GeSi3 (space group R-3m); HSE; total magnetic moment per atom: 0.00 μB/atom
CsY3F10 (space group Fm-3m); r²SCAN+rVV10; total magnetic moment per atom: 0.00 μB/atom
NaLaTi2O6 (space group Pmc2_1); r²SCAN; total magnetic moment per atom: 0.00 μB/atom
K7Sc15S18 (space group P-3); r²SCAN+rVV10 (remark: the magnetic order is undecided); total magnetic moment per atom: 0.01 μB/atom
MgNiGa2 (space group Cmcm); r²SCAN; total magnetic moment per atom: 0.00 μB/atom
Ti2Ga2O (space group P6_3/mmc); r²SCAN; total magnetic moment per atom: 0.00 μB/atom
Li6WO6 (space group R-3); GGA-PBEsol; total magnetic moment per atom: 0.00 μB/atom
CsPt2CuSi (space group I4mm); r²SCAN; total magnetic moment per atom: 0.00 μB/atom
Mg4Pd5Be (space group Cmmm); r²SCAN; total magnetic moment per atom: 0.00 μB/atom
Lu3GaN (space group Pm-3m); r²SCAN; total magnetic moment per atom: 0.00 μB/atom
La2WMoO6 (space group P2_1/c); r²SCAN+U; total magnetic moment per atom: 0.00 μB/atom
Ni3In2Bi (space group P6/mmm); r²SCAN; total magnetic moment per atom: 0.00 μB/atom
Li2Si4O9 (space group Pmc2_1); r²SCAN+rVV10; total magnetic moment per atom: 0.00 μB/atom
Zn3Be8GaTe12 (space group P1); r²SCANh; total magnetic moment per atom: 0.00 μB/atom
Dy6OsO12 (space group R-3); r²SCAN+rVV10 (remark: 4f moments left out; the magnetic order is undecided); total magnetic moment per atom: 0.11 μB/atom
TiB3O6 (space group C2/c); r²SCAN; total magnetic moment per atom: 0.00 μB/atom